Simulation summary

GaRhTa (space group P-6m2) by r²SCAN -> average Bader charge of Ta 1.16 e, average Bader charge of Rh -1.07 e, average Bader charge of Ga -0.09 e